gas-phase reaction Ti(SiMe3)(OMe)3 → Ti(OMe)3 + SiMe3
functional: a collision-limit estimate on CCSD(T)//PBE0-D3(BJ)
remark: not checked against measurements
upper limit of log10 k∞ (k∞ in s⁻¹) at 200 °C: -2.0
upper limit of log10 k∞ (k∞ in s⁻¹) at 300 °C: 2.0
upper limit of log10 k∞ (k∞ in s⁻¹) at 400 °C: 4.8

gas-phase reaction GeMe3Br → GeMe2Br + Me
functional: a collision-limit estimate on ωB97M(2)//PBE0-D3(BJ)
remark: not checked against measurements
upper limit of log10 k∞ (k∞ in s⁻¹) at 200 °C: -18.6
upper limit of log10 k∞ (k∞ in s⁻¹) at 300 °C: -12.0
upper limit of log10 k∞ (k∞ in s⁻¹) at 400 °C: -7.5

gas-phase reaction GeCl3(NHiPr) → GeCl3 + NHiPr
functional: a collision-limit estimate on r2SCAN-D4//PBE0-D3(BJ)
remark: not checked against measurements
upper limit of log10 k∞ (k∞ in s⁻¹) at 200 °C: -13.1
upper limit of log10 k∞ (k∞ in s⁻¹) at 300 °C: -7.3
upper limit of log10 k∞ (k∞ in s⁻¹) at 400 °C: -3.2

gas-phase reaction La(NHtBu)3 → La(NHtBu)2 + NHtBu
functional: a collision-limit estimate on ωB97M-V//PBE0-D3(BJ)
remark: not checked against measurements
upper limit of log10 k∞ (k∞ in s⁻¹) at 200 °C: -20.9
upper limit of log10 k∞ (k∞ in s⁻¹) at 300 °C: -13.5
upper limit of log10 k∞ (k∞ in s⁻¹) at 400 °C: -8.4

the gas-phase reaction SnF4(NHMe2) → SnF4 + HNMe2
functional: a collision-limit estimate on r2SCAN-D4//PBE0-D3(BJ)
remark: not checked against measurements
upper limit of log10 k∞ (k∞ in s⁻¹) at 200 °C: 2.5
upper limit of log10 k∞ (k∞ in s⁻¹) at 300 °C: 5.3
upper limit of log10 k∞ (k∞ in s⁻¹) at 400 °C: 7.2

gas-phase reaction TiPhCl3 → TiCl3 + Ph
functional: a collision-limit estimate on r2SCAN-D4//PBE0-D3(BJ)
remark: not checked against measurements
upper limit of log10 k∞ (k∞ in s⁻¹) at 200 °C: -10.1
upper limit of log10 k∞ (k∞ in s⁻¹) at 300 °C: -5.1
upper limit of log10 k∞ (k∞ in s⁻¹) at 400 °C: -1.5

gas-phase reaction TiCl3(dmp) → TiCl3 + dmp, dmp: 3-dimethylaminopropyl
functional: a collision-limit estimate on PBE0-D3(BJ)
remark: not checked against measurements
upper limit of log10 k∞ (k∞ in s⁻¹) at 200 °C: -7.4
upper limit of log10 k∞ (k∞ in s⁻¹) at 300 °C: -2.4
upper limit of log10 k∞ (k∞ in s⁻¹) at 400 °C: 1.0

gas-phase reaction ZrEt(OMe)3 → Zr(OMe)3 + Et
functional: a collision-limit estimate on PBE0-D3(BJ)
remark: not checked against measurements
upper limit of log10 k∞ (k∞ in s⁻¹) at 200 °C: -9.1
upper limit of log10 k∞ (k∞ in s⁻¹) at 300 °C: -4.0
upper limit of log10 k∞ (k∞ in s⁻¹) at 400 °C: -0.5

the gas-phase reaction GeH2(AsH3) → GeH2 + AsH3
functional: a collision-limit estimate on PBE0-D3(BJ)
remark: not checked against measurements
upper limit of log10 k∞ (k∞ in s⁻¹) at 200 °C: 7.5
upper limit of log10 k∞ (k∞ in s⁻¹) at 300 °C: 9.0
upper limit of log10 k∞ (k∞ in s⁻¹) at 400 °C: 10.1

gas-phase reaction MoEt4 → MoEt3 + Et
functional: a collision-limit estimate on ωB97M(2)//PBE0-D3(BJ)
remark: not checked against measurements
upper limit of log10 k∞ (k∞ in s⁻¹) at 200 °C: -7.2
upper limit of log10 k∞ (k∞ in s⁻¹) at 300 °C: -2.4
upper limit of log10 k∞ (k∞ in s⁻¹) at 400 °C: 1.0

the gas-phase reaction Si(NMe2)3(NEt2) → Si(NMe2)2(NEt2) + NMe2
functional: a collision-limit estimate on ωB97M-V//PBE0-D3(BJ)
remark: not checked against measurements
upper limit of log10 k∞ (k∞ in s⁻¹) at 200 °C: -25.4
upper limit of log10 k∞ (k∞ in s⁻¹) at 300 °C: -17.3
upper limit of log10 k∞ (k∞ in s⁻¹) at 400 °C: -11.7

gas-phase reaction Pd(PMe3)4 → Pd(PMe3)3 + PMe3
functional: a collision-limit estimate on r2SCAN-D4//PBE0-D3(BJ)
remark: not checked against measurements; at the collision or kT/h limit
upper limit of log10 k∞ (k∞ in s⁻¹) at 300 °C: 13.1

gas-phase reaction TiCl2(OH)2 → TiCl(OH)2 + Cl
functional: a collision-limit estimate on CCSD(T)//PBE0-D3(BJ)
remark: not checked against measurements
upper limit of log10 k∞ (k∞ in s⁻¹) at 200 °C: -25.9
upper limit of log10 k∞ (k∞ in s⁻¹) at 300 °C: -18.4
upper limit of log10 k∞ (k∞ in s⁻¹) at 400 °C: -13.1

gas-phase reaction W(NtBu)2Et2 → W(NtBu)2Et + Et
functional: a collision-limit estimate on PBE0-D3(BJ)
remark: not checked against measurements
upper limit of log10 k∞ (k∞ in s⁻¹) at 200 °C: -13.5
upper limit of log10 k∞ (k∞ in s⁻¹) at 300 °C: -7.5
upper limit of log10 k∞ (k∞ in s⁻¹) at 400 °C: -3.4

gas-phase reaction HfCl4(NH3) → HfCl4 + NH3
functional: a collision-limit estimate on ωB97M-V//PBE0-D3(BJ)
remark: not checked against measurements
upper limit of log10 k∞ (k∞ in s⁻¹) at 200 °C: 6.4
upper limit of log10 k∞ (k∞ in s⁻¹) at 300 °C: 8.2
upper limit of log10 k∞ (k∞ in s⁻¹) at 400 °C: 9.4

gas-phase reaction Ti(OEt)4 → Ti(OEt)3 + OEt
functional: a collision-limit estimate on ωB97M(2)//PBE0-D3(BJ)
remark: not checked against measurements
upper limit of log10 k∞ (k∞ in s⁻¹) at 200 °C: -22.6
upper limit of log10 k∞ (k∞ in s⁻¹) at 300 °C: -14.9
upper limit of log10 k∞ (k∞ in s⁻¹) at 400 °C: -9.5

the gas-phase reaction Ga(GeH3)Cl2 → GaCl2 + GeH3
functional: a collision-limit estimate on ωB97M(2)//PBE0-D3(BJ)
remark: not checked against measurements
upper limit of log10 k∞ (k∞ in s⁻¹) at 200 °C: -13.3
upper limit of log10 k∞ (k∞ in s⁻¹) at 300 °C: -7.9
upper limit of log10 k∞ (k∞ in s⁻¹) at 400 °C: -4.1

the gas-phase reaction TaCl4(NEtMe) → TaCl3(NEtMe) + Cl
functional: a collision-limit estimate on ωB97M-V//PBE0-D3(BJ)
remark: not checked against measurements
upper limit of log10 k∞ (k∞ in s⁻¹) at 200 °C: -22.8
upper limit of log10 k∞ (k∞ in s⁻¹) at 300 °C: -15.9
upper limit of log10 k∞ (k∞ in s⁻¹) at 400 °C: -11.1

gas-phase reaction Pb(OiPr)4 → Pb(OiPr)3 + OiPr
functional: a collision-limit estimate on ωB97M(2)//PBE0-D3(BJ)
remark: not checked against measurements
upper limit of log10 k∞ (k∞ in s⁻¹) at 200 °C: -3.0
upper limit of log10 k∞ (k∞ in s⁻¹) at 300 °C: 1.2
upper limit of log10 k∞ (k∞ in s⁻¹) at 400 °C: 4.1

gas-phase reaction SiCl3(OSiMe3) → SiCl3 + OSiMe3
functional: a collision-limit estimate on r2SCAN-D4//PBE0-D3(BJ)
remark: not checked against measurements
upper limit of log10 k∞ (k∞ in s⁻¹) at 200 °C: -39.5
upper limit of log10 k∞ (k∞ in s⁻¹) at 300 °C: -29.2
upper limit of log10 k∞ (k∞ in s⁻¹) at 400 °C: -21.9

gas-phase reaction [Au(iPr-fmd)]2 → 2 Au(iPr-fmd), iPr-fmd: N,N'-diisopropylformamidinato
functional: a collision-limit estimate on PBE0-D3(BJ)
remark: not checked against measurements
upper limit of log10 k∞ (k∞ in s⁻¹) at 200 °C: -34.8
upper limit of log10 k∞ (k∞ in s⁻¹) at 300 °C: -24.8
upper limit of log10 k∞ (k∞ in s⁻¹) at 400 °C: -17.8

the gas-phase reaction YCp2(OMe) → YCp2 + OMe
functional: a collision-limit estimate on ωB97M-V//PBE0-D3(BJ)
remark: not checked against measurements
upper limit of log10 k∞ (k∞ in s⁻¹) at 200 °C: -35.0
upper limit of log10 k∞ (k∞ in s⁻¹) at 300 °C: -25.7
upper limit of log10 k∞ (k∞ in s⁻¹) at 400 °C: -19.1

gas-phase reaction Sn(NMe2)(OiPr)3 → Sn(OiPr)3 + NMe2
functional: a collision-limit estimate on ωB97M(2)//PBE0-D3(BJ)
remark: not checked against measurements
upper limit of log10 k∞ (k∞ in s⁻¹) at 200 °C: -8.5
upper limit of log10 k∞ (k∞ in s⁻¹) at 300 °C: -3.6
upper limit of log10 k∞ (k∞ in s⁻¹) at 400 °C: -0.2

the gas-phase reaction Hf(OMe)4(thf) → Hf(OMe)4 + THF, thf: tetrahydrofuran
functional: a collision-limit estimate on CCSD(T)//PBE0-D3(BJ)
remark: not checked against measurements
upper limit of log10 k∞ (k∞ in s⁻¹) at 200 °C: 12.2